TaVO5 (P21/m), (010) surface, 3.7 Å film by PET-OMAD-S (machine-learned potential) -> specific surface energy 0.53 J/m2
trigonal Ti<sub>2</sub>HfN<sub>3</sub> (10-10) surface (P-3m1, #164), 10.6 Å thick film by DFT-PBEsol -> specific surface energy 2.89 J/m2
Pt2GeSi (Pmn21), (100) surface, 9.1 Å film by DFT-PBEsol -> specific surface energy 1.54 J/m2
orthorhombic Zn<sub>2</sub>PdPt (1 1 0) surface (Pmmm, #47), 8.7 Å thick film by DFT-PBE (remark: doubtful: it includes the strain energy of another functional's geometry) -> specific surface energy 1.14 J/m2